Calculated properties

LaMoN3 (space group Ama2), on the lattice of YMoN3; PET-OMat-S (machine-learned potential) (remark: without LO-TO splitting); highest-frequency Γ mode without LO–TO splitting 927 cm^-1
Zn4Cd2S3Se3 (space group #156), (10-10)-plane biaxial strain: +0.5%; PBEsol (remark: without LO-TO splitting); highest-frequency Γ mode without LO–TO splitting 318 cm^-1
ZrMoSi2 (space group Pmc21); PBEsol; cell volume per atom 15.5 Å^3/atom
Ru2Nb2CN (space group #44); mBEEF (remark: doubtful: it includes the strain energy of another functional's geometry); ΔHf -0.15 eV/atom
Lu2O3 (space group Pnma); r2SCAN; ε(0) 24.6 [experiment: Lu2O3 (Ia-3): static permittivity = 12.9 (293 K, at 0.5 to 1.5 MHz)]
ordered In0.25Al0.75P0.5As0.5 (space group #38); PBEsol; cell volume per atom 22.8 Å^3/atom
Ti5MoAl2C4 (space group P-3m1); HSE06; ΔHf -0.80 eV/atom
InLaSe2 (space group #11); HSE06; calculated smallest direct gap 1.833 eV
ReTa4 (space group #166); OFR2; cell volume per atom 17.0 Å^3/atom
CsCl-type RuSi, shear strain of +2.25% between the [110] and [001] directions; HISS; frequency of the lowest Γ-point optical mode (negative values denote imaginary frequencies) 204.6 cm^-1
CrB-type ScSi (space group #63), ε_[010] = -3%, uniaxial; GAM; N(E) within ~0.2 eV of EF 0.466 states/eV per atom; mean Fermi speed 4.922 10⁵ m/s; strain energy per atom 15.23 meV per atom; longitudinal stress in uniaxial tension (+) or compression (−) -9.676 GPa
NiRhCoAl (space group #47); HSE06 (remark: doubtful: the cell and its end members may not have kept one structure); ΔE_mix vs. P4/mmm AlCo2Ni and P4/mmm AlRh2Ni -118.1 meV per atom